Calculated properties

the gas-phase addition pathway from Ta((CH3)3CN)(N(CH3)2)3 + Si2H6 to Ta(SiH3NC(CH3)3)(N(CH3)2)3(SiH3) was studied in ωB97M-V//ωB97X-D3(BJ) (remark: not checked against measurements), where its enthalpy change of the reaction at 298 K equals -28.7 kJ/mol, its Gibbs free energy of reaction at 100 °C and 1 bar equals 45.1 kJ/mol, its Gibbs free energy of reaction at 200 °C and 1 bar equals 64.4 kJ/mol, its Gibbs free energy of reaction at 300 °C and 1 bar equals 83.4 kJ/mol and its Gibbs free energy of reaction at 400 °C and 1 bar equals 102.2 kJ/mol.
Within hybrid DFT (HSE06), a Si vacancy near the interface of SiO2 on Si(111) (1.5 Å into the Si from interface 2, at a site bonded to 4 Si) (remark: one site in one model; the defect moves or rebonds away from this site) is found to have a total spin magnetisation in charge state +2 of 0.00 μB and a d_min(Si–Si) across the vacancy, q = +2 of 3.14 Å.
Within LAK on r2SCAN geometries, an O atom (bonded to 2 In, 1 Ga and 1 Zn; 3.29 Å from the defect) at interstitial H (charge -1; as a hydroxyl; nearest metals In at 2.5 Å, In at 2.7 Å, In at 2.8 Å, Ga at 2.8 Å and Ga at 2.9 Å) in amorphous In-Ga-Zn oxide (In:Ga:Zn = 10:1:1) (remark: such values missed their lab check; a learned potential made the glass; it may ionize in a larger cell; metals trap two of the electrons, and in HSE06 such forms are almost never as stable as charge +1) is found to have a C_Q(¹⁷O) of -3.16 MHz.
Within rev-vdW-DF2, the reaction Zr(C2H5)I3* → ZrI3* + C2H5* on Al-terminated D023-ZrAl3(110) (remark: this method missed its lab check) is found to have an Ea from the adsorbed reactant of 0.62 eV.
the surface reaction between Al(CH3)2* and CoCl2* giving Al(CH3)2Cl* and CoCl* on cobalt (0001) was studied in r2SCAN+rVV10//rev-vdW-DF2 (remark: the same calculation in rev-vdW-DF2 missed its lab check; the path may rise further; only an estimate, as no saddle converged; a reactant or product has no intact minimum; further bonds break past the saddle), where its barrier height from the separately adsorbed reactants equals 0.32 eV.
P at the coincidence interface of Mo(110) with two sheets of graphene (one solute atom per 1.12 nm², matched at 16:22 surface cells, rotated by 6.2°, graphene strained by -0.1% and -2.6%) was studied in r2SCAN+rVV10 (remark: the same calculation in r2SCAN missed its lab check; an idealized interface, with no sites tried inside the graphene), where its segregation-induced change in the ideal work of separation per solute atom left on the graphene side (Rice-Wang, negative = embrittling) equals 5.32 eV and its ΔW_sep (per unit area, solute on graphene fracture surface) equals 0.76 J/m².
The band of the Mo-N stretch of N bonded to Mo and Si (mixed with the twist of NH2 bonded to two Si; Si-N stretch of N bonded to Mo and Si; one mode per cell) at the reacting site after the step N-H* + MoCl5 → N-MoCl4* + HCl on β-Si3N4(0001) with 6.0 NH2 and 6.0 NH per nm² (1.5 nm² cell) was studied in rev-vdW-DF2 (remark: not checked against measurements; other bonds also changed, which the equation doesn't show; the product may have lower forms), where its surface-normal component of the infrared intensity per cell equals 180 km/mol.
A C atom (in C8H13Pt; bonded to 3 H and C) of reacted Pt(MeCp)Me3 (split into C8H13Pt (on Ge and Si) and CH3 (on Si)) on Si0.5Ge0.5(100)-p(2×2) (clean, asymmetric-dimer model) (coverage 0.82 per nm²) was studied in r2SCAN ΔSCF on r2SCAN+rVV10 geometries (remark: not checked against measurements; one random arrangement of the alloy; other products may be lower), where its core-level C 1s binding-energy shift (relative to C bonded to 3 H and C in gaseous Pt(MeCp)Me3) equals -0.52 eV, its initial-state part of the C 1s shift (relative to C bonded to 3 H and C in gaseous Pt(MeCp)Me3) equals 1.00 eV and its final-state (screening) part of the C 1s shift (relative to C bonded to 3 H and C in gaseous Pt(MeCp)Me3) equals -1.52 eV.
hydrolytic cleavage of the titanium–oxygen bond of the TiO2 model compound Ti(OH)F2-OTi(OH)3 by H3O⁺ in aqueous acid (3 further explicit waters, etchant at 1 mol/L, hydrolysis) was studied in r2SCAN-D4/SMD//B3LYP-D4 (remark: this method missed its lab check; includes the metal's uptake of water; the metal may hold too few waters; forms with a further bridge, which can be much lower, were left out), where its ΔG of the reactant complex vs. separated reactants (25 °C) equals -33.8 kJ/mol, its transition-state Gibbs energy with respect to the separated reactants (Ti–O scission, 25 °C) equals 14.2 kJ/mol and its product-complex free energy at 25 °C, referenced to the free reactants equals 0.9 kJ/mol.
Within hybrid DFT (HSE06), the F-decorated O vacancy close to the interface of HfO2 on Si(001) (6.5 Å into the amorphous HfO2 from interface 1, the upper (001) face of Si against HfO2) (remark: one site in one model) is found to have a total spin magnetisation in charge state +1 of 0.00 μB, a closest-neighbor bond length of the F atom, to Hf, charge state +1 of 2.152 Å and a Q(F) from IAO analysis, charge state +1 of -0.46 e.
C11b WSi2 with Ti substituted on W sites at the (103)[010] symmetric tilt grain boundary (one solute atom per 1.00 nm²) was studied in DFT (r2SCAN) (remark: not checked against measurements), where its E_seg,min (from a substitutional site in bulk WSi2, negative if bound) equals -0.37 eV.
Within HSE06 on r2SCAN geometries, an O atom (bonded to 1 Ga and 2 Zn; 1.56 Å from the defect) at interstitial H (charge +1; as a hydroxyl; nearest metals Zn at 2.3 Å, Zn at 2.5 Å, Ga at 2.6 Å, Zn at 2.8 Å and Zn at 2.9 Å) in gallium zinc oxide (amorphous, 1 Ga per 2 Zn) (remark: such values missed their lab check; a learned potential made the glass) is found to have a C_Q(¹⁷O) of 3.44 MHz.
Within dielectric-dependent r2SCAN hybrid on r2SCAN geometries, Fe_In substitutional defect at a 30° Shockley partial with P core in InP (space group F-43m, No. 216) (Burgers vector 1/6⟨112⟩, line along ⟨110⟩, glide plane (111), core structure: glide set, with its core atoms paired along the line, one defect per 16.7 Å of line) (remark: the same calculation in r2SCAN missed its lab check in Si; includes the potential of a charged line, which depends on the cell) is found to have a binding energy to the dislocation in charge state -1 (positive = attractive) of 0.35 eV.
Within RPBE//rev-vdW-DF2, dissociation of adsorbed Ti(C6H6)2 into adsorbed Ti(C6H6) and C6H6 on the Si-terminated (111) surface of C54 TiSi2 carrying 5.5 I atoms per nm² (1.82 nm² cell) (remark: DFT didn't follow the whole path) is found to have an Ea,app (from the gas-phase reactant) of 0.38 eV.
Within optB88-vdW//rev-vdW-DF2, the reaction Ni(CH2CHCH2)(Cp)* → Ni(Cp)* + CH2CHCH2* on Ni/Si-terminated NiSi(111) precovered with 7.8 Ni per nm² (1.16 nm² cell) (remark: the same calculation in rev-vdW-DF2 missed its lab check on clean surfaces' barriers; an adsorbed state may be short-lived; the barrier may be far too high, as the top wasn't joined to the reactant; a lower path, on which other bonds change too, may exist; no saddle, as the path falls straight to the products) is found to have a forward barrier on the proposed reaction coordinate, measured from the adsorbed reactant of 0.15 eV.
H_i near the Al2O3/InP(001) interface with In termination (4.4 Å into the amorphous Al2O3 from interface 1, the upper cation-terminated (001) face of InP against Al2O3, bonded to 1 O at charge +1, bonded to 2 Al at charge -1) was studied in hybrid DFT (HSE06) (remark: one site in one model; one charge is only metastable; its depth differs with its charge; this method missed its lab check; includes rebonding), where its ΔQ = (Σ mi ΔR_i²)^½ between charge states +1 and -1 equals 10.0 amu^½ Å.
Within rev-vdW-DF2, atomic O adsorbed on Ru(0001) precovered with 4.9 C2H5 per nm² (1.02 nm² cell) (remark: the layer has a lower arrangement that the search missed; the search may have missed a lower arrangement of the layer) is found to have a shortest adsorbate-to-substrate O–Ru bond distance of 1.98 Å.
A Zn atom (neighbours O at 1.98, 1.98 and 2.05 Å; H at 1.74 Å; nearest metal Zn at 2.89 Å; 1.74 Å from the defect) at an O vacancy holding one H (charge -1; as H on metal; the missing O was bonded to 1 In and 3 Zn; nearest metals Zn at 1.9 Å, Zn at 2.0 Å, Zn at 2.1 Å, In at 2.6 Å and Zn at 3.1 Å) in indium zinc oxide (amorphous, 1 In per 5 Zn) was studied in LAK ΔSCF on r2SCAN geometries (remark: not checked against measurements; a learned potential made the glass; metals trap two of the electrons, and in HSE06 such forms are almost never as stable as charge +1; without the cell's charged background, about 0.2 eV higher per unit of positive charge), where its Zn 2p core-level shift (CLS) from the mean Zn binding energy in the pristine film equals 0.39 eV.
polar orthorhombic (Pca21) HfO2 with Ba on 6.25% of the cation sites and W on 6.25% of the cation sites (stress-free, one quasi-random Hf28Ba2W2O64 cell, single domain, axis 1 the long one and 3 along the polarization as counted from fluorite) was studied in DFT (r2SCAN) (remark: not checked against measurements), where its elastic stiffness C11 equals 211 GPa, its elastic stiffness C22 equals 318 GPa, its elastic stiffness C33 equals 339 GPa, its elastic stiffness C23 equals 111 GPa, its elastic stiffness C13 equals 62 GPa and its elastic stiffness C12 equals 77 GPa.
Within r2SCAN with half a core hole, an O atom (neighbours Zn at 1.93 Å (which has 4 O), In at 2.06 Å (5 O), In at 2.13 Å (6 O)) in InGaZnO4 quenched into the amorphous state at 270 K ps⁻¹ (defect-free, quenched sample 6, 1 eV broadening, energy scale calibrated to ZnO's measured peak) (remark: not checked against measurements; a learned potential made the glass) is found to have an O K-edge σ_abs at peak 1 of 3 of 0.95 Mb, a cross section at the 2nd of 3 maxima in the O K-edge NEXAFS of 0.83 Mb and a peak absorption cross section σ_peak at the oxygen K edge (3rd peak out of 3) of 0.56 Mb.
An N atom (in H3N2; bonded to 2 H and N, and to W of the surface) of the adsorbed product of the step N2H4 → NHNH2* + H* (N2H4 dissociates at a bond to H) on O(2×1)/W(110) with threefold-hollow adsorption at θ_O = 0.5 (coverage 0.88 per nm²) was studied in r2SCAN on r2SCAN+rVV10 geometries (remark: the product may have lower forms), where its ground-state QTAIM charge of N equals -0.87 e, its q_Bader(N) with the core hole (hole charge included) equals -0.98 e and its extra electrons in the adsorbate's Bader volumes with the core hole relative to the ground state (overestimate of charge transfer) equals 0.51.
Within ωB97X-D3(BJ), the reactant complex of the gas-phase reaction MoCp2 + SiH3NHSiH3 → MoH(N(SiH3)2)Cp2 (triplet; second reactant: a molecular model of an imide bridge; surface modeled: silicon nitride) is found to have an entropy relative to the separated reactants at 298 K and 1 bar of -147.8 J/(mol K), a Hirshfeld partial charge summed over the first reactant's atoms of 0.07 e and an α minus β electron population on the first reactant's atoms of 1.97.
Within DFT (r2SCAN), the C(S)–C(S) pair in 2H-WS2 (2H polytype, at the measured lattice, charge 0, D3h symmetry, local vibrational mode: the 4th highest of 5, shared by the defect's C and C) is found to have a mode kinetic energy fraction on the second of the defect's two C atoms of 0.45, a mode kinetic energy fraction on one of the two defect C atoms of 0.45, a kinetic energy fraction of the mode localised on the largest contributor of the 3 W neighbours at 2.03 Å from the defect C of 0.02, a 2nd largest fractional contribution to the mode kinetic energy among the 3 W neighbours 2.03 Å away from the C of the defect of 0.02, a 3rd largest fractional contribution to the mode kinetic energy among the 3 W neighbors 2.03 Å away from the C of the defect of 0.02 and an inclination to the c axis of the motion of the other atom of the defect's carbon pair of 0 degrees.
Within r2SCAN on r2SCAN+rVV10 geometries, the reaction Sn-O + NH3 → Sn-NH2 + H-O of one molecule with one Sn-O bond in non-crystalline SnO2 (at one 2.12 Å bond picked as typical, with the attacked Sn bonded to 6 O, and the leaving O to 4 Sn at angles of 95°, 100° and 117° to the bond) (remark: barely checked against measurements; a learned potential made the glass; other bonds change too; probably about 0.2 eV too low, to judge by coupled cluster on molecules; the search is unsure in glasses with a metal) is found to have a TS energy (relative to the isolated molecule and bare glass) of 2.96 eV.
An In atom (with a share of the trapped electrons; neighbours O at 2.13, 2.17, 2.22, 2.32 and 2.41 Å; nearest metal In at 2.89 Å; 2.69 Å from the defect) at interstitial H (charge -1; as a hydroxyl; nearest metals In at 2.6 Å, In at 2.7 Å, In at 2.7 Å, In at 2.7 Å and In at 2.7 Å) in amorphous indium gallium zinc oxide with an atomic ratio of In:Ga:Zn = 4:1:1 was studied in LAK ΔSCF on r2SCAN geometries (remark: not checked against measurements; a learned potential made the glass; the structure isn't a minimum in HSE06; it may ionize in a larger cell; metals trap two of the electrons, and in HSE06 such forms are almost never as stable as charge +1; without the cell's charged background, about 0.2 eV higher per unit of positive charge), where its In 3d core-level shift (CLS) from the mean In binding energy in the pristine film equals -0.20 eV.
Within r2SCAN with HSE06 band edges, Zn on Al's site in Ga3AlP4 (space group P-43m) (an ordered alloy) (remark: this method missed its lab check) is found to have a highest stable charge q of 0.00 e and a lowest thermodynamically stable charge state of -1 e.
The Ti(Hf)–C(O) pair in HfO2 (space group Pca2_1, No. 29) (charge -1, spin 1/2, on the O site with 3 Hf at a mean 2.10 Å, about C1 symmetry, nucleus: O with 3 Hf at 2.04 to 2.14 Å, 2.73 Å from the atom with the most spin) was studied in hybrid DFT (HSE06) (remark: this charge is never the stable one; the electron may be partly the host's own), where its isotropic hyperfine interaction with the oxygen-17 nucleus equals -17.3 MHz, its ¹⁷O dipolar hyperfine coupling T (A∥ = a_iso + 2T) equals -6.02 MHz, its ¹⁷O nuclear quadrupole coupling e²Qq/h equals 1.77 MHz, its EFG asymmetry (Vxx − Vyy)/Vzz equals 0.48, its atomic spin population (Voronoi partitioning) equals 0.040 electrons and its s-orbital spin population in the atom's PAW sphere equals 0.002 electrons.
Within rev-vdW-DF2, an ordered monolayer of the carboxylic acid C5H10O2 (R-COOH → RCOO* + ½ H2, R = butyl) on bare ZrN(100) (3.82 molecules per nm², 2 per cell) (remark: this kind of calculation missed its lab check; such changes were mostly too negative) is found to have a work function shift relative to the uncoated surface of 0.16 eV.
The point defect Se(O) in alpha-quartz GeO2 (space group P3_121, No. 152) was studied in r2SCAN with HSE06 band edges, where its no-phonon line energy for electron trapping by the defect in charge state +1 equals 3.32 eV, its Franck–Condon shift for electron capture at charge +1 equals 0.86 eV, its average phonon energy ⟨ħω⟩ for electron trapping at a defect of charge +1 equals 58 meV, its lower limit of the Huang-Rhys parameter for electron capture at q = +1 equals 14.8, its classical electron capture barrier ΔEb (initial charge +1) equals 1.76 eV and its emission FWHM at 300 K for electron capture in charge state +1 equals 0.59 eV.
Within rev-vdW-DF2, the reaction Ti(N(CH3)2)2(NH2)Cl* + H* → Ti(N(CH3)2)2(NH2)* + HCl* on N/Ti-terminated TiN(100) (remark: the saddle is only one stage's, and another may be higher; freeing the products takes more than this barrier; DFT didn't follow the whole path; a reactant or product has no intact minimum) is found to have a Ti-Cl bond length in the transition state (breaking bond) of 2.44 Å, a dTS(Cl-H), forming bond of 1.56 Å, an absolute value of the transition-state imaginary frequency, frozen slab of 479 cm⁻¹, a net atomic Bader charges summed over the adsorbate in the transition state of -0.57 e and a zero-point vibrational energy correction to the forward reaction barrier of -0.12 eV.
Within RPBE//r2SCAN+rVV10, the reaction 1/2 Cl2(g) → Cl(surface) on Cl-covered 4H-SiC(11-20) (bare starting surface, 14.9 Cl nm⁻²) (1.07 nm² cell) (remark: r2SCAN+rVV10 missed its lab check on metals; a rebuilt layer, which a real surface needn't reach) is found to have a coverage-averaged reaction energy, 0 → this coverage of -1.43 eV and a mean ΔE_rxn from 11.2 nm⁻² up to this coverage of -0.98 eV.
Within DFT (r2SCAN), an O atom (bonded to 3 Ga; to 2 Ga and 1 Zn without the defect; 3.95 Å from the defect) at interstitial H (charge +1; as a hydroxyl; nearest metals Ga at 2.5 Å, Ga at 2.6 Å, Ga at 2.6 Å, Ga at 2.7 Å and Ga at 3.3 Å) in gallium zinc oxide (amorphous, 5 Ga per 1 Zn) (remark: not checked against measurements; a learned potential made the glass; includes a lasting rearrangement of the glass; without the cell's charged background, about 0.2 eV higher per unit of positive charge; with the core hole its sign may differ) is found to have an O 1s BE shift (initial state only) vs. mean O BE of the defect-free film of 0.33 eV and an initial-state O 1s core-level shift (CLS) from the same atom's binding energy in the pristine structure of 0.51 eV.